BaNiIrGe2 (I-4m2)
functional: r²SCAN
abs(C_Q) for Ni: 2.90 MHz
highest NQR transition frequency for Ni: 1.45 MHz
electric field gradient V_zz at Ge: 3.72 ×10²¹ V/m²
germanium electric field gradient (EFG) asymmetry parameter: 0.56
abs(C_Q) for Ge: 17.6 MHz
highest NQR transition frequency for Ge: 2.86 MHz

cubic Cs3(NH3)4H3 (I-43d, no. 220)
functional: r²SCAN
abs(C_Q) for N: 3.43 MHz
highest NQR transition frequency for N: 2.57 MHz

BaRuPoO6 (P312)
functional: r²SCAN
abs(C_Q) for O: 4.81 MHz
highest NQR transition frequency for O: 1.31 MHz

tetragonal InGa2I3 (I4/mmm, no. 139)
functional: r²SCAN+rVV10
abs(C_Q) for Ga: 5.11 MHz
highest NQR transition frequency for Ga: 2.55 MHz

monoclinic KLiCeO3 (P21/m, no. 11)
functional: r²SCAN
abs(C_Q) for Li: 0.116 MHz
highest NQR transition frequency for Li: 0.060 MHz
electric field gradient V_zz at Ce: 27.1 ×10²¹ V/m²
cerium electric field gradient (EFG) asymmetry parameter: 0.02

tetragonal ThBiSb (P4/nmm, no. 129)
functional: r²SCAN+rVV10
abs(C_Q) for Bi: 697 MHz
highest NQR transition frequency for Bi: 116 MHz
electric field gradient V_zz at Sb: 8.83 ×10²¹ V/m²
antimony electric field gradient (EFG) asymmetry parameter: 0.00
abs(C_Q) for Sb: 116 MHz
highest NQR transition frequency for Sb: 34.8 MHz

monoclinic Na3LiTi2Si4O14·2H2O (C2/c, no. 15)
functional: r²SCAN
abs(C_Q) for Ti: 14.4 MHz
highest NQR transition frequency for Ti: 2.79 MHz

tetragonal Zn2In2Bi (P4/mbm, no. 127)
functional: r²SCAN
abs(C_Q) for In: 138 MHz
highest NQR transition frequency for In: 22.8 MHz
electric field gradient V_zz at Bi: -20.5 ×10²¹ V/m²
bismuth electric field gradient (EFG) asymmetry parameter: 0.00
abs(C_Q) for Bi: 210 MHz
highest NQR transition frequency for Bi: 34.9 MHz

tetragonal Cs4KPu3O12 (I4/m, no. 87)
functional: r²SCAN+U
abs(C_Q) for K: 1.05 MHz
highest NQR transition frequency for K: 0.524 MHz

tetragonal ZrNbMo2 (P4/mmm, no. 123)
functional: r²SCAN
abs(C_Q) for Nb: 6.28 MHz
highest NQR transition frequency for Nb: 1.05 MHz
electric field gradient V_zz at Mo: 0.96 ×10²¹ V/m²
molybdenum electric field gradient (EFG) asymmetry parameter: 0.00
abs(C_Q) for Mo: 0.511 MHz
highest NQR transition frequency for Mo: 0.153 MHz

monoclinic SrCaBi4 (Pm, no. 6)
functional: r²SCAN+rVV10
abs(C_Q) for Ca: 0.143 MHz
highest NQR transition frequency for Ca: 0.031 MHz

tetragonal MgMnRh2 (P4/mmm, no. 123)
functional: r²SCAN
abs(C_Q) for Mn: 2.62 MHz
highest NQR transition frequency for Mn: 0.734 MHz
electric field gradient V_zz at Rh: 1.45 ×10²¹ V/m²
rhodium electric field gradient (EFG) asymmetry parameter: 0.77

Rb2K2ZnAs2 (R-3m)
functional: r²SCAN+rVV10
abs(C_Q) for K: 0.087 MHz
highest NQR transition frequency for K: 0.044 MHz
electric field gradient V_zz at Zn: -15.8 ×10²¹ V/m²
zinc electric field gradient (EFG) asymmetry parameter: 0.00
abs(C_Q) for Zn: 46.6 MHz
highest NQR transition frequency for Zn: 14.0 MHz

orthorhombic Mg8In2Ga (Immm, no. 71)
functional: r²SCAN
abs(C_Q) for Ga: 17.8 MHz
highest NQR transition frequency for Ga: 10.1 MHz

rhombohedral K2LiSbI6 (R3, no. 146)
functional: r²SCAN+rVV10
abs(C_Q) for Sb: 0.294 MHz
highest NQR transition frequency for Sb: 0.088 MHz

tetragonal Zr2TiAu (P42/mmc, no. 131)
functional: r²SCAN
abs(C_Q) for Ti: 1.38 MHz
highest NQR transition frequency for Ti: 0.295 MHz

monoclinic SrInGa (C2/m, no. 12)
functional: r²SCAN
abs(C_Q) for In: 62.8 MHz
highest NQR transition frequency for In: 10.2 MHz
electric field gradient V_zz at Ga: -0.76 ×10²¹ V/m²
gallium electric field gradient (EFG) asymmetry parameter: 0.00
abs(C_Q) for Ga: 3.14 MHz
highest NQR transition frequency for Ga: 1.57 MHz

monoclinic C26H26F2O2Ti (C2, no. 5)
functional: r²SCAN+rVV10
abs(C_Q) for O: 10.8 MHz
highest NQR transition frequency for O: 2.99 MHz
electric field gradient V_zz at F: 7.47 ×10²¹ V/m²
fluorine electric field gradient (EFG) asymmetry parameter: 0.89

triclinic C17H10F6N2NiOS2 (P-1, no. 2)
functional: r²SCAN+rVV10
abs(C_Q) for O: 10.9 MHz
highest NQR transition frequency for O: 3.27 MHz

orthorhombic MnVO4 (Cmcm, no. 63)
functional: r²SCAN+U
abs(C_Q) for V: 4.09 MHz
highest NQR transition frequency for V: 0.867 MHz

monoclinic C18H10Cl2N2O4 (P21/c, no. 14)
functional: r²SCAN+rVV10
abs(C_Q) for Cl: 72.9 MHz
highest NQR transition frequency for Cl: 36.6 MHz

orthorhombic CuZn2Al (Pmmn, no. 59)
functional: r²SCAN
abs(C_Q) for Zn: 6.54 MHz
highest NQR transition frequency for Zn: 1.93 MHz
electric field gradient V_zz at Al: 1.36 ×10²¹ V/m²
aluminum electric field gradient (EFG) asymmetry parameter: 0.24
abs(C_Q) for Al: 4.82 MHz
highest NQR transition frequency for Al: 1.43 MHz

tetragonal chromium nitride (I41md, no. 109)
functional: r²SCAN
abs(C_Q) for N: 0.410 MHz
highest NQR transition frequency for N: 0.393 MHz

delafossite copper scandium oxide (R-3m, no. 166)
functional: r²SCAN
abs(C_Q) for Sc: 20.2 MHz
highest NQR transition frequency for Sc: 4.33 MHz
electric field gradient V_zz at O: 4.17 ×10²¹ V/m²
oxygen electric field gradient (EFG) asymmetry parameter: 0.00
abs(C_Q) for O: 2.58 MHz
highest NQR transition frequency for O: 0.775 MHz